Calculated properties

compound	system	method	remark	result
amorphous HfO2 surface bearing 6.7 OH groups per nm²	1,2-ethanedithiol adsorbed, supercell area of 1.19 nm²	transition-state theory on ωB97M-V//r2SCAN+rVV10	not checked against measurements; one patch of a glass that a learned potential made	Arrhenius activation energy for molecular desorption (250 °C) 1.09 eV; log10 of the rate constant for non-dissociative desorption in s⁻¹ at 150 °C 4.2; log10 of the rate constant for non-dissociative desorption in s⁻¹ at 250 °C 6.8; log10 of the rate constant for non-dissociative desorption in s⁻¹ at 350 °C 8.4; log10 of the rate constant for non-dissociative desorption in s⁻¹ at 450 °C 9.6
clean Ru(0001)	RuO4 adsorbed on a full inhibitor layer of 2,2,6,6-tetramethyl-3,5-heptanedione (enol) (bound by Hthd → C11H19O2* + ½ H2; 1.9 per nm²), supercell area of 1.57 nm²	transition-state theory on rev-vdW-DF2//r2SCAN+rVV10	not checked against measurements; the adsorbed precursor is ionized, so this holds only at about one per cell; with estimated vibrations	Arrhenius activation energy for molecular desorption (250 °C) 0.76 eV; log10 of the rate constant for non-dissociative desorption in s⁻¹ at 150 °C 6.3; log10 of the rate constant for non-dissociative desorption in s⁻¹ at 250 °C 8.1; log10 of the rate constant for non-dissociative desorption in s⁻¹ at 350 °C 9.2